- orthorhombic TaW2Al (#71): LDA density of states within about 0.4 eV of the Fermi energy 0.918 states/eV per atom
- hexagonal AuCu6Sn5 (#187): r2SCAN density of states within about 0.4 eV of the Fermi energy 0.349 states/eV per atom
- tetragonal BaNiRuGe2 (#119), Fe substituting for Ru, 1 out of 5: PBEsol density of states within about 0.4 eV of the Fermi energy 0.442 states/eV per atom
- HfCoGe (P4/nmm), Si substituting for Ge, 1 in 8: LDA density of states within about 0.4 eV of the Fermi energy 0.731 states/eV per atom
- tetragonal TaVAl6 (#123), Ti substituting for Ta, 1 out of 4: PBEsol density of states within about 0.4 eV of the Fermi energy 0.284 states/eV per atom
- tetragonal RuZn4Cd2 (#139): r2SCAN+SOC density of states within about 0.4 eV of the Fermi energy 0.356 states/eV per atom
- tetragonal Mg4IrZn (#87): rev-vdW-DF2 density of states within about 0.4 eV of the Fermi energy 0.431 states/eV per atom
- α-Ta2C (#164), Co substituting for Ta, 1 out of 18: PBEsol density of states within about 0.4 eV of the Fermi energy 0.370 states/eV per atom
- TaW2MoP4 (P3m1), S substituting for P (next to 3 Mo and 3 W), 1 in 16: r2SCAN density of states within about 0.4 eV of the Fermi energy 0.398 states/eV per atom
- MgIrCoAl (F-43m), Zn substituting for Co, 1 in 8: PBEsol+SOC density of states within about 0.4 eV of the Fermi energy 0.598 states/eV per atom, cell spin magnetic moment 0.498 Bohr magnetons, highest spin magnetic moment among all atomic sites 0.510 Bohr magnetons, maximum magnitude of the site-projected orbital moment 0.008 Bohr magnetons
- Nb7Ru6B8 (P6/m): PBEsol density of states within about 0.4 eV of the Fermi energy 0.391 states/eV per atom
- FeNbF6 (Fm-3m), neutral Fe-on-Nb antisite, 32-atom cell: r2SCAN+rVV10 (remark: doubtful: the run may have ended in a false, metastable or unconverged electronic or spin state) density of states within about 0.4 eV of the Fermi energy 0.455 states/eV per atom, near-E_F spin polarization -99.81 %
- Ta5Te2, Nb substituting for Ta (next to 13 Ta and 1 Te) in a sheet, 1 out of 20: HSE06 density of states within about 0.4 eV of the Fermi energy 0.478 states/eV per atom
- monoclinic ZrNi2In5 (#12), Fe substituting for Ni, 1 out of 8: r2SCAN density of states within about 0.4 eV of the Fermi energy 0.378 states/eV per atom, near-E_F spin polarization -11.60 %, cell spin magnetic moment 2.324 Bohr magnetons, highest spin magnetic moment among all atomic sites 2.372 Bohr magnetons
- tetragonal FeNi5P (#123): HSE06 density of states within about 0.4 eV of the Fermi energy 0.198 states/eV per atom, near-E_F spin polarization -4.78 %, highest spin magnetic moment among all atomic sites 3.606 Bohr magnetons
- monoclinic Sr3Ag8Sn (#8): r2SCAN density of states within about 0.4 eV of the Fermi energy 0.390 states/eV per atom